{"compound": "Fe2P-type barium chloride", "method": "PET-OMAD-S (machine-learned potential)", "shear modulus (Hill average) [GPa]": 14.86, "Young's modulus (Hill average) [GPa]": 39.27, "elastic constant C11 [GPa]": 57.05, "elastic constant C12 [GPa]": 31.22, "elastic constant C13 [GPa]": 25.29, "elastic constant C33 [GPa]": 53.00}
{"compound": "VNbSi2", "space_group": "Pmmm", "method": "MACE-MPA-0 (machine-learned potential)", "shear modulus (Hill average) [GPa]": 70.60, "Young's modulus (Hill average) [GPa]": 187.5, "Poisson's ratio (Hill average)": 0.328, "longitudinal speed of sound in a polycrystal [km/s]": 6.944, "transverse speed of sound in a polycrystal [km/s]": 3.514, "elastic Debye temperature [K]": 480.7}
{"compound": "SnGe", "space_group": "P63mc", "method": "LDA", "shear modulus (Hill average) [GPa]": 35.86, "Young's modulus (Hill average) [GPa]": 88.61, "elastic constant C11 [GPa]": 107.6, "elastic constant C12 [GPa]": 31.80, "elastic constant C13 [GPa]": 24.59, "elastic constant C33 [GPa]": 125.6}
{"compound": "HfTaC", "space_group": "P3m1", "system": "on the lattice of TiTaC", "method": "SevenNet-l3i5 (machine-learned potential)", "shear modulus (Hill average) [GPa]": 83.91, "Young's modulus (Hill average) [GPa]": 227.4, "elastic constant C11 [GPa]": 399.7, "elastic constant C12 [GPa]": 196.1, "elastic constant C13 [GPa]": 196.9, "elastic constant C33 [GPa]": 378.2}
{"compound": "VNbO4", "space_group": "Pmma", "method": "MACE-MPA-0 (machine-learned potential)", "shear modulus (Hill average) [GPa]": 19.18, "Young's modulus (Hill average) [GPa]": 53.89}
{"compound": "ordered Hf0.6Zr0.4O2", "space_group": "I4/mmm", "method": "MACE-MPA-0 (machine-learned potential)", "shear modulus (Hill average) [GPa]": 96.27, "Young's modulus (Hill average) [GPa]": 254.8, "elastic constant C11 [GPa]": 365.1, "elastic constant C12 [GPa]": 270.0, "elastic constant C13 [GPa]": 85.65, "elastic constant C33 [GPa]": 550.5}
{"compound": "ordered ZnSe0.5Te0.5", "space_group": "R3m", "method": "PET-OMat-S (machine-learned potential)", "shear modulus (Hill average) [GPa]": 23.06, "Young's modulus (Hill average) [GPa]": 59.56, "elastic constant C11 [GPa]": 83.87, "elastic constant C12 [GPa]": 31.47, "elastic constant C13 [GPa]": 26.76, "elastic constant C33 [GPa]": 90.16}
{"compound": "Cr3MnAs4", "space_group": "P2/m", "method": "MACE-MPA-0 (machine-learned potential)", "shear modulus (Hill average) [GPa]": 52.32, "Young's modulus (Hill average) [GPa]": 128.4}
{"compound": "VWCAs", "space_group": "R3m", "method": "PET-OMAD-S (machine-learned potential)", "shear modulus (Hill average) [GPa]": 69.60, "Young's modulus (Hill average) [GPa]": 187.9, "elastic constant C11 [GPa]": 305.3, "elastic constant C12 [GPa]": 133.4, "elastic constant C13 [GPa]": 165.4, "elastic constant C33 [GPa]": 345.6}
{"compound": "Al2TeO6", "space_group": "Cmmm", "method": "MACE-MPA-0+D3(BJ) (machine-learned potential)", "shear modulus (Hill average) [GPa]": 113.5, "Young's modulus (Hill average) [GPa]": 287.4, "energy relative to the P42/mnm order [meV/atom]": 86.98}
{"compound": "Pb2TiMnO6", "space_group": "P4/mmm", "method": "SevenNet-l3i5 (machine-learned potential)", "shear modulus (Hill average) [GPa]": 78.41, "Young's modulus (Hill average) [GPa]": 201.2, "elastic constant C11 [GPa]": 235.5, "elastic constant C12 [GPa]": 107.7, "elastic constant C13 [GPa]": 104.7, "elastic constant C33 [GPa]": 290.9}
{"compound": "WMo2CrN4", "space_group": "P-3m1", "method": "SevenNet-0 (machine-learned potential)", "shear modulus (Hill average) [GPa]": 84.04, "Young's modulus (Hill average) [GPa]": 231.4, "elastic constant C11 [GPa]": 443.2, "elastic constant C12 [GPa]": 292.7, "elastic constant C13 [GPa]": 185.2, "elastic constant C33 [GPa]": 607.4}